Calculated properties

[MACE-MPA-0 (machine-learned potential)] Ga5AlN3Sb3 (Cm) (remark: without LO-TO splitting): highest optical phonon frequency at Γ = 505 1/cm
[SevenNet-l3i5 (machine-learned potential)] Cs₂SnCl₂I₂ (No. 139) (remark: without LO-TO splitting): highest optical phonon frequency at Γ = 96 1/cm
[MACE-MPA-0 (machine-learned potential)] RhCu4Zn5 (P4/mmm) (remark: without LO-TO splitting): highest optical phonon frequency at Γ = 189 1/cm
[PET-OMat-S (machine-learned potential)] VNiGe (No. 11) (remark: without LO-TO splitting): highest optical phonon frequency at Γ = 306 1/cm